Computed values

According to PBE0-D3(BJ), the gas-phase reaction WCl4 + NH3 → WCl3(NH2) + HCl (remark: not checked against measurements; the saddle lies below the separated products; the barrier from the reactants' complex may be much higher) has an enthalpy of activation at 298 K (one step, relative to separated reactants) of 41.4 kJ mol⁻¹ and an activation entropy at 298 K and 1 bar for a single step, relative to separated reactants of -134 J/(mol K). According to ωB97M-V//PBE0-D3(BJ), the gas-phase reaction Al(CH3CH(CH3)O)(N(CH3)2)2 → AlH(CH3CH(CH3)O)(N(CH3)2) + CH3NCH2 (remark: this method missed its lab check on main-group barriers) has an activation enthalpy at 298 K (one step) of 178.7 kJ mol⁻¹. At the r2SCAN-D4//PBE0-D3(BJ) level, the gas-phase reaction GaI3 + H2O → GaI2(OH) + HI (remark: not checked against measurements; the saddle lies below the separated products; the barrier from the reactants' complex may be much higher) shows an enthalpy of activation at 298 K (one step, relative to separated reactants) of 46.0 kJ mol⁻¹. At the ωB97M-V//ωB97X-D3(BJ) level, the gas-phase reaction CrO2Cl2 + HCOOH → CrO2(HCOO)Cl + HCl (remark: this method missed its lab check on activation energies) shows a singlet TS enthalpy relative to isolated reactants (T = 298 K) of 58.3 kJ mol⁻¹. At the ωB97M-V//PBE0-D3(BJ) level, the gas-phase reaction Bi(NEtMe)3 → Bi(NHMe)(NEtMe)2 + C2H4 (remark: not checked against measurements) shows an enthalpy of activation at 298 K (one step) of 256.0 kJ mol⁻¹, an activation Gibbs energy ΔG‡ at 298 K and 1 bar for a single step of 257 kJ mol⁻¹, an activation Gibbs energy ΔG‡ at 500 K and 1 bar for a single step of 258 kJ mol⁻¹ and an activation Gibbs energy ΔG‡ at 700 K and 1 bar for a single step of 259 kJ mol⁻¹. At the r2SCAN-D4//PBE0-D3(BJ) level, the gas-phase reaction SiH3(iPr) → SiH4 + propene (remark: not checked against measurements) shows an enthalpy of activation at 298 K (one step) of 309.7 kJ mol⁻¹. At the PBE0-D3(BJ) level, the gas-phase reaction La(NEt2)3 → LaH(NEt2)2 + EtN=CHMe (remark: not checked against measurements; the saddle lies below the separated products) shows an enthalpy of activation at 298 K (one step) of 99.4 kJ mol⁻¹ and a one-step entropy change on activation at 298 K and 1 bar of 3 J/(mol K). At the PW6B95-D3(BJ)//ωB97X-D3(BJ) level, the gas-phase abstraction Ru(EtCp)(dmpd) + OH → Ru(CH3C(CH2)CHC(CH2)CH2)(EtCp) + H2O (dmpd: 2,4-dimethylpentadienyl) (remark: the same calculation in ωB97M-V missed its lab check on activation energies; part of the path wasn't followed, so the barrier may be higher) shows a H(TS) − H(separated reactants) at 298 K on the doublet (S = 1/2) surface of -10.4 kJ mol⁻¹. At the ωB97M-V//PBE0-D3(BJ) level, the gas-phase reaction AsH2(SH) → AsH + H2S (remark: not checked against measurements; the products need a change of spin) shows an enthalpy of activation at 298 K (one step) of 196.8 kJ mol⁻¹, an activation Gibbs energy ΔG‡ at 298 K and 1 bar for a single step of 195 kJ mol⁻¹, an activation Gibbs energy ΔG‡ at 500 K and 1 bar for a single step of 194 kJ mol⁻¹ and an activation Gibbs energy ΔG‡ at 700 K and 1 bar for a single step of 193 kJ mol⁻¹. At the PW6B95-D3(BJ)//ωB97X-D3(BJ) level, the homogeneous gas reaction Al(CH3)3 + OH → Al(CH2)(CH3)2 + H2O (abstraction route) (remark: the same calculation in ωB97M-V missed its lab check on activation energies; the saddle lies below the separated products) shows a H(TS) − H(separated reactants) at 298 K on the doublet (S = 1/2) surface of -104.1 kJ mol⁻¹. At the r2SCAN-D4//ωB97X-D3(BJ) level, the gas-phase ligand exchange Mo(N(CH3)2)4 + SiH2Cl2 → Mo(N(CH3)2)3Cl + SiH2ClN(CH3)2 (remark: not checked against measurements) shows a singlet TS enthalpy relative to isolated reactants (T = 298 K) of 26.9 kJ mol⁻¹. According to PBE0-D3(BJ)//ωB97X-D3(BJ), the homogeneous gas reaction ZnCl2 + CH3 → ZnCl + CH3Cl (abstraction route) (remark: the same calculation in ωB97M-V missed its lab check on activation energies) has a H(TS) − H(separated reactants) at 298 K on the doublet (S = 1/2) surface of 78.9 kJ mol⁻¹. According to r2SCAN-D4//ωB97X-D3(BJ), the gas-phase reaction ZrF4 + HCOOH → Zr(HCOO)F3 + HF (remark: the same calculation in ωB97M-V missed its lab check on activation energies; the saddle lies below the separated products) has a singlet TS enthalpy relative to isolated reactants (T = 298 K) of -17.5 kJ mol⁻¹. According to PBE0-D3(BJ)//ωB97M-V, the gas-phase reaction AlMe2(NEtMe) → AlMe2(NHMe) + C2H4 (remark: not checked against measurements) has an enthalpy of activation at 298 K (one step) of 288.0 kJ mol⁻¹. At the PW6B95-D3(BJ)//ωB97X-D3(BJ) level, the gas-phase reaction Si(CH3)3(OCH3) + Si(NH2)(OSiH3)3 → Si(CH3)3(NH2) + Si(OCH3)(OSiH3)3 (second reactant: a molecular model of an amino group on oxide; surface modeled: silicon oxynitride) (remark: not checked against measurements) shows a singlet TS enthalpy relative to isolated reactants (T = 298 K) of 69.4 kJ mol⁻¹. At the ωB97M(2)//PBE0-D3(BJ) level, the gas-phase reaction La(NMe2)3 → LaH(NMe2)2 + MeN=CH2 (remark: not checked against measurements; the saddle lies below the separated products) shows an enthalpy of activation at 298 K (one step) of 110.0 kJ mol⁻¹. At the PBE0-D3(BJ) level, the gas-phase reaction Mo(OiPr)6 → Mo(OH)(OiPr)5 + propene (remark: not checked against measurements) shows an enthalpy of activation at 298 K (one step) of 225.8 kJ mol⁻¹ and a one-step entropy change on activation at 298 K and 1 bar of 4 J/(mol K). At the ωB97M-V//ωB97X-D3(BJ) level, the gas-phase reaction C6H5NH2 + cyclo[OSiH2OSiH2OSiH2OSiH2] → C6H5NHSiH2OSiH2OSiH2OSiH2OH (second reactant: a molecular model of a siloxane ring of four Si; surface modeled: silica) (remark: not checked against measurements) shows a singlet TS enthalpy relative to isolated reactants (T = 298 K) of 118.5 kJ mol⁻¹. According to ωB97M-V//PBE0-D3(BJ), the gas-phase reaction Al(dmap)Cl2 → Al(CH3N(CH2)CH3)Cl2 + CH3CHO (dmap: 1-dimethylamino-2-propoxide) (remark: this method missed its lab check on main-group barriers; the saddle lies below the separated products) has an activation enthalpy at 298 K (one step) of 260.0 kJ mol⁻¹. According to PW6B95-D3(BJ)//ωB97X-D3(BJ), the gas-phase reaction Si(CH3)2(N(CH3)2)2 + Si(OCH3)(OSiH3)3 → Si(CH3)2(N(CH3)2)(OSi(OSiH3)3) + N(CH3)3 (second reactant: a molecular model of a methoxy group; surface modeled: silica) (remark: not checked against measurements) has a singlet TS enthalpy relative to isolated reactants (T = 298 K) of 253.1 kJ mol⁻¹. According to CCSD(T)//PBE0-D3(BJ), the gas-phase reaction PH2(NEt2) → PH2(NHEt) + C2H4 (remark: not checked against measurements) has an enthalpy of activation at 298 K (one step) of 283.4 kJ mol⁻¹. According to ωB97M-V//PBE0-D3(BJ), the gas-phase reaction HfCp(NMe2)3 + NH3 → Hf(NH2)(NMe2)3 + CpH (remark: not checked against measurements; the barrier from the reactants' complex may be much higher) has an enthalpy of activation at 298 K (one step, relative to separated reactants) of 128.9 kJ mol⁻¹, a single-step Gibbs energy of the transition state relative to separated reactants at 298 K and 1 bar of 173 kJ mol⁻¹, a single-step Gibbs energy of the transition state relative to separated reactants at 500 K and 1 bar of 204 kJ mol⁻¹ and a single-step Gibbs energy of the transition state relative to separated reactants at 700 K and 1 bar of 235 kJ mol⁻¹. According to r2SCAN-D4//PBE0-D3(BJ), the gas-phase reaction Sn(iPr)(NMe2)3 + NH3 → Sn(iPr)(NH2)(NMe2)2 + HNMe2 (remark: not checked against measurements; the barrier from the reactants' complex may be much higher) has an enthalpy of activation at 298 K (one step, relative to separated reactants) of 29.9 kJ mol⁻¹. At the PW6B95-D3(BJ)//ωB97X-D3(BJ) level, the gas-phase reaction CoCp(CO)2 + C6H5OH → Co(OC6H5)(CO)2 + CpH (second reactant: a molecular model of a phenolic hydroxyl; surface modeled: an oxidised carbon mask, or a resist) (remark: not checked against measurements; part of the path wasn't followed, so the barrier may be higher) shows a singlet TS enthalpy relative to isolated reactants (T = 298 K) of 142.1 kJ mol⁻¹. At the PBE0-D3(BJ) level, the gas-phase reaction TaCl4(OEt) → TaCl4(OH) + C2H4 (remark: not checked against measurements) shows an enthalpy of activation at 298 K (one step) of 206.6 kJ mol⁻¹ and a one-step entropy change on activation at 298 K and 1 bar of 4 J/(mol K). According to PW6B95-D3(BJ)//ωB97X-D3(BJ), the gas-phase reaction BCl3 + H2O2 → BCl2OOH + HCl (remark: the same calculation in ωB97M-V missed its lab check on activation energies) has a singlet TS enthalpy relative to isolated reactants (T = 298 K) of 50.8 kJ mol⁻¹. At the r2SCAN-D4//PBE0-D3(BJ) level, the gas-phase reaction La(NEtMe)3 + NH3 → La(NH2)(NEtMe)2 + HNEtMe (remark: not checked against measurements; the saddle lies below the separated products; the reactants first form a complex; the barrier from the reactants' complex may be much higher) shows an enthalpy of activation at 298 K (one step, relative to separated reactants) of -41.4 kJ mol⁻¹. According to ωB97M-V//ωB97X-D3(BJ), the gas-phase reaction CH3C(O)OH + Si(OH)3(Si(OH)3) → SiH(OH)3 + Si(OH)3(OC(O)(CH3)) (second reactant: a molecular model of an oxygen vacancy, which is an Si-Si bond; surface modeled: silica) (remark: not checked against measurements) has a singlet TS enthalpy relative to isolated reactants (T = 298 K) of 104.8 kJ mol⁻¹. According to ωB97M-V//ωB97X-D3(BJ), the gas-phase reaction SiCl3(CH2CH2CH3) + Si(OSiH3)3 → SiCl2(CH2CH2CH3) + SiCl(OSiH3)3 (second reactant: a molecular model of an E′ centre, which is a threefold Si with an unpaired electron; surface modeled: silica) (remark: not checked against measurements) has a H(TS) − H(separated reactants) at 298 K on the doublet (S = 1/2) surface of 46.1 kJ mol⁻¹. At the PBE0-D3(BJ) level, the gas-phase reaction Ir(iPr-amd)(CO)2 + NH3 → Ir(NH2)(CO)2 + HiPr-amd (iPr-amd: N,N'-diisopropylacetamidinato) (remark: not checked against measurements; the saddle lies below the separated products; the barrier from the reactants' complex may be much higher) shows an enthalpy of activation at 298 K (one step, relative to separated reactants) of 1.0 kJ mol⁻¹ and an activation entropy at 298 K and 1 bar for a single step, relative to separated reactants of -178 J/(mol K). According to PBE0-D3(BJ), the gas-phase reaction P(NEtMe)3 → P(NHMe)(NEtMe)2 + C2H4 (remark: not checked against measurements) has an enthalpy of activation at 298 K (one step) of 267.8 kJ mol⁻¹ and a one-step entropy change on activation at 298 K and 1 bar of -9 J/(mol K). At the ωB97M(2)//PBE0-D3(BJ) level, the gas-phase reaction Hf(NMe2)3(NEtMe) → HfH(NMe2)3 + MeN=CHMe (remark: not checked against measurements; the saddle lies below the separated products) shows an enthalpy of activation at 298 K (one step) of 160.9 kJ mol⁻¹.